First-principles data

## C40 NbGe2, (22-43) face
r2SCAN results
work function Φ: 4.4 eV

## MgFeCo2 (#166)
r2SCAN results
bulk modulus B: 129 GPa

## Sr3Cu2WO9 (P-3m1)
r²SCAN+U results
largest atomic magnetic moment: 0.83 Bohr magnetons
volume magnetization μ0M: 0.00 T
FM stabilisation energy against the most favourable competing order: -207 meV per magnetic atom

## Ta2Ir5Si (#115)
r2SCAN results
mass density: 18.21 g/cm³
E_compound − E_competing phases: 84 meV per atom
N(EF): 0.31 per eV per atom

## CdGa2Te4 (P-421m)
r2SCAN results
mass density: 5.55 g/cm³
crystal binding energy relative to isolated atoms: 2.70 eV/atom
experiment: CdGa2Te4 (defect chalcopyrite, I-4): density 5.77 g/cm³

## Rb6BaI8 (#225)
r2SCAN results
G-modulus: 5 GPa
Young's modulus of elasticity: 12 GPa

## TiMoPt2 (Cmcm)
r2SCAN results
computed band gap Eg: 0.0 eV

## Zn4BeO5 (#36)
r2SCAN results
average volume per atom: 11 Å³ per atom